Calculated properties

compound	space group	system	theory	remark	energy of the first plasmon for the polarisation of highest conductivity or averaged over polarisations [eV]
tetragonal SrY2O2	No. 139	wavelength: 1550, thickness: 10	PBEsol, for the best-conducting or the mean polarisation	-	2.40
Nb2CuAl3	R-3m	-	r2SCAN+rVV10, for the best-conducting or the mean polarisation	above a zero of ε1 at 0.18 eV that is too damped to count	18.70
tetragonal CaY2O2	No. 139	wavelength: 1550, thickness: 10	PBEsol, for the best-conducting or the mean polarisation	-	2.43
rhombohedral Hf5Al2C3	No. 166	wavelength: 633, thickness: 10	PBEsol, for the best-conducting or the mean polarisation	above a zero of ε1 at 1.50 eV that is too damped to count	19.00
monoclinic Sc5S6	No. 12	wavelength: 633, thickness: 10	PBEsol, for the best-conducting or the mean polarisation	-	1.82
ScMn6Ge6	P6/mmm	-	r2SCAN, for the best-conducting or the mean polarisation	above a zero of ε1 at 0.36 eV that is too damped to count	19.19
hexagonal Ta3GaC2	No. 194	-	r2SCAN, for the best-conducting or the mean polarisation	above a zero of ε1 at 0.22 eV that is too damped to count	22.61
cubic Li2PtIn	No. 216	-	r2SCAN, for the best-conducting or the mean polarisation	above a zero of ε1 at 4.22 eV that is too damped to count	7.10
orthorhombic ScTi2N	No. 65	-	r2SCAN, for the best-conducting or the mean polarisation	above a zero of ε1 at 0.86 eV that is too damped to count	13.74
orthorhombic HfTi3N4	No. 65	-	r2SCAN, for the best-conducting or the mean polarisation	-	2.82
HoRh3Si7	R-3c	-	r2SCAN, for the best-conducting or the mean polarisation	above a zero of ε1 at 0.31 eV that is too damped to count	19.76
hexagonal Ti3SiN2	No. 194	-	r2SCAN, for the best-conducting or the mean polarisation	above a zero of ε1 at 0.36 eV that is too damped to count	16.03